{"formula": "Ni6Zn5In", "sg": "Immm", "xc": "DFT-r2SCAN", "partial DOS of Ni 3d states at EF per eV and Ni atom": 0.34, "partial DOS of Zn 3d states at EF per eV and Zn atom": 0.010, "partial DOS of In 5s states at EF per eV and In atom": 0.048, "partial DOS of In 5p states at EF per eV and In atom": 0.35}
{"formula": "MnPt3Ga", "sg": "C2/c", "xc": "DFT-r2SCAN", "partial DOS of Mn 3d states at EF per eV and Mn atom": 0.22, "partial DOS of Pt 5d states at EF per eV and Pt atom": 0.31, "partial DOS of Ga 4s states at EF per eV and Ga atom": 0.066, "partial DOS of Ga 4p states at EF per eV and Ga atom": 0.25}
{"formula": "Er₅Sb₃ (erbium antimonide)", "sg": "P6₃/mcm", "xc": "r2SCAN+rVV10", "partial DOS of Er 5d states at EF per eV and Er atom": 0.94, "partial DOS of Sb 5s states at EF per eV and Sb atom": 0.007, "partial DOS of Sb 5p states at EF per eV and Sb atom": 0.090}
{"formula": "MnPtSi (manganese platinum silicide)", "sg": "P6̄m2", "xc": "DFT-r2SCAN", "partial DOS of Mn 3d states at EF per eV and Mn atom": 0.42, "partial DOS of Pt 5d states at EF per eV and Pt atom": 0.23, "partial DOS of Si 3p states at EF per eV and Si atom": 0.25}